Simulation summary

| Formula | Space group | Functional | Energy spacing of the two uppermost valence bands [eV] |
|---|---|---|---|
| Ba2ZnAlF9 | Pnma | DFT (r2SCAN) | 0.00 |